Computed values

compound	symmetry	method	result
Bi$_{2}$FeO(SeO$_{3}$)$_{2}$Cl$_{3}$	#11	r2SCAN + spin-orbit coupling	orbital moments (spins along b, Fe) 0.015 μB; orbital moments (spins along [0.84 0 1], Fe) 0.015 μB
YNi4Pt8	I4/mmm	r2SCAN + spin-orbit coupling	orbital moments (spins along c, Y) -0.008 μB; orbital moments (spins along c, Ni) -0.014 μB; orbital moments (spins along a, Y) -0.005 μB; orbital moments (spins along a, Ni) 0.014 μB
VCo$_{2}$Al$_{3}$	#123	r2SCAN + spin-orbit coupling	orbital moments (spins along c, Co) 0.024 μB; orbital moments (spins along a, Co) 0.033 μB
W$_{2}$MnFe$_{3}$	#194	r2SCAN + spin-orbit coupling	orbital moments (spins along a, Mn) 0.010 μB
WMnCoIr	Pmmm	r2SCAN + spin-orbit coupling	orbital moments (spins along c, Ir) 0.001 μB
MnRh7	Fm-3m	r2SCAN + spin-orbit coupling	orbital moments (spins along c, Mn) 0.023 μB; orbital moments (spins along a, Mn) 0.023 μB
Ti$_{5}$FeSb$_{2}$	#140	r2SCAN + spin-orbit coupling	orbital moments (spins along c, Fe) 0.037 μB; orbital moments (spins along a, Fe) 0.038 μB
ZrFeAs	#139	r2SCAN + spin-orbit coupling	orbital moments (spins along a, Zr) -0.013 μB; orbital moments (spins along a, Fe) 0.066 μB
FeNi$_{9}$Si$_{2}$	#123	r2SCAN + spin-orbit coupling	orbital moments (spins along c, Fe) 0.050 μB; orbital moments (spins along a, Fe) 0.048 μB
Cu$_{2}$MnSnTeSe$_{3}$	#8	r2SCAN + spin-orbit coupling	orbital moments (spins along [0.72 −0.02 1], Mn) 0.018 μB; orbital moments (spins along [1 0.37 −0.59], Mn) 0.013 μB
MgMnPdPt	#119	r2SCAN + spin-orbit coupling	orbital moments (spins along c, Mn) 0.019 μB; orbital moments (spins along a, Mn) 0.016 μB
Sr$_{2}$FeSbO$_{6}$	#2	r2SCAN + spin-orbit coupling	orbital moments (spins along [−0.04 −0.84 1], Fe) 0.015 μB; orbital moments (spins along [−0.10 1 0.88], Fe) 0.015 μB
Sc$_{2}$Cr$_{2}$C$_{3}$	#12	r2SCAN + spin-orbit coupling	orbital moments (spins along [1 0 −0.80], Cr) -0.007 μB
Hf$_{2}$Fe	#140	r2SCAN + spin-orbit coupling	orbital moments (spins along a, Fe) 0.020 μB
Nb4FeSi3	I4/mcm	r2SCAN + spin-orbit coupling	orbital moments (spins along c, Fe) 0.070 μB; orbital moments (spins along a, Fe) 0.075 μB
ScCrMn	#24	r2SCAN + spin-orbit coupling	orbital moments (spins along c, Cr) -0.014 μB; orbital moments (spins along c, Mn) 0.006 μB; orbital moments (spins along b, Cr) -0.017 μB; orbital moments (spins along b, Mn) 0.009 μB
La$_{2}$Fe$_{2}$O$_{5}$S$_{2}$	#12	r2SCAN + spin-orbit coupling	orbital moments (spins along a, Fe) 0.017 μB; orbital moments (spins along b, Fe) 0.017 μB